First-principles data

According to r²SCAN+D4, MoOCl4 (P-1) has a magnetic moment of 0.00 μB per atom.

According to r2SCAN meta-GGA, KNa3S4 (P-6m2) has a magnetic moment of 0.00 μB per atom.

At the r2SCAN meta-GGA level, Dy1 H1 S1 (P-6m2) (remark: 4f moments left out) shows a magnetic moment of 0.00 μB per atom.

At the r²SCAN+rVV10 level, Cl3 Na4 P1 Zn1 (P-3m1) shows a magnetic moment of 0.00 μB per atom.

According to r2SCAN meta-GGA, Ge3 Ho1 Pd5 (Amm2) (remark: 4f moments left out) has a magnetic moment of 0.00 μB per atom.

At the r2SCAN meta-GGA level, Nb1 Si1 Ta2 (I-4) shows a magnetic moment of 0.00 μB per atom.

According to r2SCAN meta-GGA, Ba2 Ce1 O6 Ti1 (C2/m) has a magnetic moment of 0.00 μB per atom.

At the r2SCAN meta-GGA level, Cs2 Hg1 I4 (I4/mmm) shows a magnetic moment of 0.00 μB per atom.

According to r²SCAN+D4, Hg1 O7 U2 (R3m) has a magnetic moment of 0.00 μB per atom.

At the DFT-LDA level, Pt1 Ru1 Zr4 (I422) shows a magnetic moment of 0.00 μB per atom.

At the r2SCAN meta-GGA level, Ag1 Ca1 Cl3 (Cmcm) shows a magnetic moment of 0.00 μB per atom.

At the rev-vdW-DF2 level, O2 S1 Sc2 (P63/mmc) shows a magnetic moment of 0.00 μB per atom.

According to r2SCAN meta-GGA, C1 Nd2 Pb1 (P63/mmc) (remark: 4f moments left out) has a magnetic moment of 0.00 μB per atom.

At the r2SCAN meta-GGA level, B2 Nb3 S2 (P-6m2) shows a magnetic moment of 0.00 μB per atom.

At the r2SCAN meta-GGA level, Ca1 In6 Sn1 (Immm) shows a magnetic moment of 0.00 μB per atom.

According to r²SCAN+rVV10, Br3 Cl6 Y1 (R-3) has a magnetic moment of 0.00 μB per atom.

According to r²SCAN+rVV10, Br6 Cs2 Hg1 Sr1 (I4/m) has a magnetic moment of 0.00 μB per atom.

According to rev-vdW-DF2, Cl5 In2 N1 O2 (Amm2) has a magnetic moment of 0.00 μB per atom.

According to r²SCAN+rVV10, Y2TcRuI (P63mc) has a magnetic moment of 0.00 μB per atom.

According to r2SCAN meta-GGA, Ni1 Os1 Sb4 (P21/c) has a magnetic moment of 0.00 μB per atom.

According to r2SCAN meta-GGA, Co1 Mn1 Pd1 Ti1 (F-43m) has a magnetic moment of 1.46 μB per atom.

At the DFT (PBEsol) level, O6 Po1 Th2 (Imm2) shows a magnetic moment of 0.00 μB per atom.

At the r2SCAN meta-GGA level, Pt3 Si1 Y4 (Pmn21) shows a magnetic moment of 0.00 μB per atom.

At the r2SCAN meta-GGA level, Mo1 O6 Sb2 (Fmm2) shows a magnetic moment of 0.00 μB per atom.